Task: estimate the HSE06 hybrid DFT result for a nearest-neighbor Zr_Hf–S_O pair in monoclinic HfO2 in P21/c, No. 14 (charge +1, spin 1/2, on the O site with 3 Hf at a mean 2.08 Å, about C1 symmetry, nucleus: O with 3 Hf at 2.08 to 2.14 Å, 2.58 Å from the atom with the most spin) (remark: this charge is never the stable one).
Answer: isotropic ¹⁷O HFCC -5.92 MHz, A_dip(¹⁷O) (A∥ = A_iso + 2A_dip) -4.50 MHz, e²qQ/h for ¹⁷O -1.38 MHz, asymmetry parameter of the electric-field-gradient (EFG) tensor 0.88, Voronoi atomic spin population ρ 0.026 electrons and s contribution to the site's PAW-sphere spin magnetisation 0.001 electrons

Task: estimate the r²SCAN on HSE06 geometries result for the point defect Be_Zr in baddeleyite (ZrO2) (charge -1, spin 1/2, about C1 symmetry, nucleus: O with 3 Zr at 2.10 to 2.20 Å and 1 O at 2.19 Å, 2.19 Å from the atom with the most spin) (remark: this charge is never the stable one; in a test radical the isotropic part was over 25% off the all-electron value).
Answer: isotropic ¹⁷O HFCC -68.0 MHz and A_dip(¹⁷O) (A∥ = A_iso + 2A_dip) -52.5 MHz

Q: What does PBEsol on HSE06 geometries give for the point defect Sc_Y in cubic Y2O3 in Ia-3, No. 206 (charge +1, spin 1/2, on the Y site with 6 O at a mean 2.28 Å, about C1 symmetry, nucleus: O with 4 Y at 2.22 to 2.40 Å, 2.88 Å from the atom with the most spin)?
A: The isotropic ¹⁷O HFCC is -8.16 MHz, the A_dip(¹⁷O) (A∥ = A_iso + 2A_dip) is -18.5 MHz, the e²qQ/h for ¹⁷O is -2.01 MHz and the Voronoi atomic spin population ρ is 0.122 electrons.

Q: What does PBEsol on HSE06 geometries give for a nearest-neighbor W_Hf–Al_Hf pair in Hf1 O4 Zr1 in Pc, No. 7 (polar orthorhombic phase, Hf and Zr in alternate (001) planes, charge 0, spin 1/2, about C1 symmetry, nucleus: O with 1 W at 2.04 Å, 2 Zr at 2.15 to 2.34 Å and 1 Hf at 2.31 Å, 2.04 Å from the atom with the most spin)?
A: The isotropic ¹⁷O HFCC is 1.31 MHz, the A_dip(¹⁷O) (A∥ = A_iso + 2A_dip) is -4.77 MHz, the e²qQ/h for ¹⁷O is -1.90 MHz and the Voronoi atomic spin population ρ is 0.044 electrons.

Q: What does DD-PBE0 on HSE06 geometries give for a nearest-neighbor Si_Al–Mg_Al pair in sapphire (Al2O3) (charge -1, spin 1/2, about C1 symmetry, nucleus: O with 3 Al at 1.79 to 1.92 Å, 2.32 Å from the atom with the most spin) (remark: this charge is never the stable one)?
A: The isotropic ¹⁷O HFCC is -92.4 MHz, the A_dip(¹⁷O) (A∥ = A_iso + 2A_dip) is -11.3 MHz, the e²qQ/h for ¹⁷O is 2.40 MHz and the Voronoi atomic spin population ρ is 0.082 electrons.

Task: estimate the HSE06 hybrid DFT result for a nearest-neighbor Li_i–Al_Si pair in low quartz (SiO2) (charge +1, spin 1/2, about C1 symmetry, nucleus: O with 1 Si at 1.61 Å, 1 Al at 1.73 Å and 1 Li at 1.96 Å, 2.76 Å from the atom with the most spin) (remark: HSE06, which gave the structure, may spread the hole too far).
Answer: isotropic ¹⁷O HFCC -4.60 MHz, A_dip(¹⁷O) (A∥ = A_iso + 2A_dip) -12.4 MHz, e²qQ/h for ¹⁷O -3.36 MHz, asymmetry parameter of the electric-field-gradient (EFG) tensor 0.74, Voronoi atomic spin population ρ 0.070 electrons and s contribution to the site's PAW-sphere spin magnetisation 0.001 electrons

Task: estimate the DD-PBE0 on HSE06 geometries result for Ti on In's site next to interstitial O in bixbyite In2O3 in Ia-3 (charge +2, spin 1/2, on the In site with 6 O at a mean 2.19 Å, about C1 symmetry, nucleus: O with 1 O at 1.31 Å, 1 Ti at 2.09 Å and 1 In at 2.29 Å, 1.31 Å from the atom with the most spin).
Answer: isotropic ¹⁷O HFCC -35.7 MHz, A_dip(¹⁷O) (A∥ = A_iso + 2A_dip) -74.0 MHz, e²qQ/h for ¹⁷O -13.7 MHz and Voronoi atomic spin population ρ 0.415 electrons

Q: What does DD-PBE0 on HSE06 geometries give for the point defect Fe_Mg in B1 MgO (charge 0, spin 2, about C2h symmetry, nucleus: O with 5 Mg at 2.06 to 2.10 Å and 1 Fe at 2.15 Å, 2.15 Å from the atom with the most spin, mean of 4 alike)?
A: The isotropic ¹⁷O HFCC is -9.42 MHz, the A_dip(¹⁷O) (A∥ = A_iso + 2A_dip) is -1.82 MHz, the e²qQ/h for ¹⁷O is -0.68 MHz and the Voronoi atomic spin population ρ is 0.042 electrons.

Task: estimate the HSE06 hybrid DFT result for a nearest-neighbor In_Zn–Cu_Zn pair in wurtzite ZnO in P63mc, No. 186 (charge +1, spin 1/2, about C1 symmetry, nucleus: O with 1 Cu at 1.93 Å and 3 Zn at 1.98 to 1.99 Å, 1.93 Å from the atom with the most spin).
Answer: isotropic ¹⁷O HFCC -37.1 MHz, A_dip(¹⁷O) (A∥ = A_iso + 2A_dip) -14.4 MHz, e²qQ/h for ¹⁷O -1.68 MHz, asymmetry parameter of the electric-field-gradient (EFG) tensor 0.13, Voronoi atomic spin population ρ 0.079 electrons and s contribution to the site's PAW-sphere spin magnetisation 0.005 electrons

Task: estimate the r²SCAN on HSE06 geometries result for a nearest-neighbor P_Ge–Al_Ge pair in quartz-type GeO2 (charge +1, spin 1/2, about C1 symmetry, nucleus: O with 1 Al at 1.71 Å and 1 Ge at 1.73 Å, 2.7 Å from the atom with the most spin) (remark: HSE06, which gave the structure, may spread the hole too far; in a test radical the isotropic part was over 25% off the all-electron value).
Answer: isotropic ¹⁷O HFCC -21.2 MHz and A_dip(¹⁷O) (A∥ = A_iso + 2A_dip) -25.7 MHz

Task: estimate the DD-PBE0 on HSE06 geometries result for a nearest-neighbor La_Zr–F_O pair in O4 Si1 Zr1 in I41/amd, No. 141 (charge -1, spin 1/2, about Cs symmetry, nucleus: O with 1 Si at 1.61 Å and 2 Zr at 2.18 to 2.21 Å, 2.21 Å from the atom with the most spin, mean of 2 alike) (remark: this charge is never the stable one).
Answer: isotropic ¹⁷O HFCC 5.76 MHz, A_dip(¹⁷O) (A∥ = A_iso + 2A_dip) -2.07 MHz, e²qQ/h for ¹⁷O -2.74 MHz and Voronoi atomic spin population ρ 0.043 electrons

Q: What does r²SCAN on HSE06 geometries give for a nearest-neighbor Li_Ga–Fe_Ga pair in β-Ga2O3 (charge 0, spin 5/2, on the Ga site with 4 O at a mean 1.84 Å and the Ga site with 6 O at a mean 2.00 Å, about C1 symmetry, nucleus: O with 2 Ga at 1.85 to 1.97 Å and 1 Fe at 1.93 Å, 1.93 Å from the atom with the most spin) (remark: in a test radical the isotropic part was over 25% off the all-electron value)?
A: The isotropic ¹⁷O HFCC is -12.3 MHz and the A_dip(¹⁷O) (A∥ = A_iso + 2A_dip) is -1.20 MHz.